formula	system	method	remark	result
amorphous InGaZnO4 of low density (5.53 g/cm³)	In atom (bonded to 5 O at 2.06 to 2.29 Å), defect-free, quenched sample 6	HSE06 on r2SCAN geometries	such values missed their lab check, which had only other elements; a learned potential made the glass	¹¹⁵In quadrupole coupling C_Q (eQV_zz/h) 230 MHz
amorphous 3:1:2 indium-gallium-zinc oxide	In atom (bonded to 5 O at 2.00 to 2.33 Å), no defects, quench #7	r2SCAN meta-GGA	such values missed their lab check, which had only other elements; a learned potential made the glass	¹¹⁵In quadrupole coupling C_Q (eQV_zz/h) -310 MHz; asymmetry parameter η of the electric field gradient tensor 0.45
amorphous oxide of In and Zn in the atomic ratio 2:1	In atom (bonded to 5 O; 3.99 Å from the defect) at interstitial H (charge -1; as a hydroxyl; nearest metals Zn at 2.2 Å, In at 2.6 Å, Zn at 2.9 Å, In at 3.1 Å and In at 3.1 Å)	LAK on r2SCAN geometries	such values missed their lab check, which had only other elements; a learned potential made the glass; the structure isn't a minimum in HSE06; it may ionize in a larger cell; metals trap two of the electrons, and in HSE06 such forms are almost never as stable as charge +1; includes a lasting rearrangement of the glass	¹¹⁵In quadrupole coupling C_Q (eQV_zz/h) 182 MHz
amorphous 5:1:6 indium-gallium-zinc oxide	In atom (bonded to 4 O and 1 H; to 5 O without the defect; 1.87 Å from the defect) at an O vacancy holding one H (charge +1; as H on metal; the missing O was bonded to 1 In, 1 Ga and 2 Zn; nearest metals Ga at 1.8 Å, Zn at 2.0 Å, In at 2.1 Å, Zn at 2.7 Å and Zn at 3.0 Å)	r2SCAN meta-GGA	such values missed their lab check, which had only other elements; a learned potential made the glass	¹¹⁵In quadrupole coupling C_Q (eQV_zz/h) -172 MHz; asymmetry parameter η of the electric field gradient tensor 0.86
amorphous 2:2:1 indium-gallium-zinc oxide	In atom (bonded to 5 O; to 6 O without the defect; 3.60 Å from the defect) at interstitial H (charge +1; as a hydroxyl; nearest metals In at 2.4 Å, In at 2.6 Å, Ga at 2.7 Å, In at 3.1 Å and In at 3.3 Å)	LAK on r2SCAN geometries	such values missed their lab check, which had only other elements; a learned potential made the glass; includes a lasting rearrangement of the glass; the sign means little, as η is near 1	¹¹⁵In quadrupole coupling C_Q (eQV_zz/h) 252 MHz
amorphous 2:1:1 indium-gallium-zinc oxide	In atom (with a share of the trapped electrons; neighbours O at 2.17, 2.18 and 2.44 Å; H at 2.10 Å; nearest metal In at 3.03 Å; 1.89 Å from the defect) at an O vacancy holding one H (charge -1; as H on metal; the missing O was bonded to 2 In and 1 Ga; nearest metals In at 1.9 Å, Ga at 2.1 Å, In at 2.3 Å, Zn at 2.7 Å and Zn at 3.2 Å)	HSE06 on r2SCAN geometries	such values missed their lab check, which had only other elements; a learned potential made the glass; it may ionize in a larger cell; metals trap two of the electrons, and in HSE06 such forms are almost never as stable as charge +1; the sign means little, as η is near 1	¹¹⁵In quadrupole coupling C_Q (eQV_zz/h) -274 MHz; asymmetry parameter η of the electric field gradient tensor 0.99
amorphous 10:1:1 indium-gallium-zinc oxide	In atom (bonded to 6 O; to 5 O without the defect; 3.64 Å from the defect) at an O vacancy holding two H (charge 0; as two H on metals; the missing O was bonded to 3 In and 1 Zn; nearest metals In at 2.1 Å, In at 2.2 Å, Zn at 2.3 Å, In at 3.1 Å and In at 3.2 Å)	HSE06 on r2SCAN geometries	such values missed their lab check, which had only other elements; a learned potential made the glass	¹¹⁵In quadrupole coupling C_Q (eQV_zz/h) 263 MHz
amorphous oxide of In and Zn in the atomic ratio 1:2	In atom (bonded to 6 O at 2.11 to 2.25 Å), no defects, quench #1	HSE06 on r2SCAN geometries	such values missed their lab check, which had only other elements; a learned potential made the glass	¹¹⁵In quadrupole coupling C_Q (eQV_zz/h) -181 MHz
amorphous 1:1:2 indium-gallium-zinc oxide	In atom (bonded to 5 O; 3.90 Å from the defect) at interstitial H (charge -1; as H on metal; nearest metals Zn at 1.7 Å, Zn at 1.7 Å, Zn at 2.7 Å, In at 2.9 Å and Zn at 3.0 Å)	LAK on r2SCAN geometries	such values missed their lab check, which had only other elements; a learned potential made the glass; usually not the lowest form at this charge	¹¹⁵In quadrupole coupling C_Q (eQV_zz/h) 219 MHz
amorphous oxide of In and Ga in the atomic ratio 3:1	In atom (bonded to 6 O at 2.09 to 2.30 Å), no defects, quench #1	HSE06 on r2SCAN geometries	such values missed their lab check, which had only other elements; a learned potential made the glass	¹¹⁵In quadrupole coupling C_Q (eQV_zz/h) 128 MHz
amorphous oxide of In and Ga in the atomic ratio 1:1	In atom (bonded to 4 O; to 5 O without the defect; 1.98 Å from the defect) at an O vacancy (charge 0; the missing O was bonded to 3 In; nearest metals In at 1.8 Å, In at 2.0 Å, In at 2.0 Å, Ga at 3.2 Å and In at 3.6 Å)	LAK on r2SCAN geometries	such values missed their lab check, which had only other elements; a learned potential made the glass	¹¹⁵In quadrupole coupling C_Q (eQV_zz/h) 221 MHz
non-crystalline In2O3	In atom (bonded to 6 O; to 5 O without the defect; 2.95 Å from the defect) at interstitial H (charge -1; as a hydroxyl; nearest metals In at 2.7 Å, In at 2.9 Å, In at 2.9 Å, In at 3.0 Å and In at 3.2 Å)	HSE06 on r2SCAN geometries	such values missed their lab check, which had only other elements; a learned potential made the glass; the structure isn't a minimum in HSE06; it may ionize in a larger cell; metals trap two of the electrons, and in HSE06 such forms are almost never as stable as charge +1; includes a lasting rearrangement of the glass	¹¹⁵In quadrupole coupling C_Q (eQV_zz/h) -133 MHz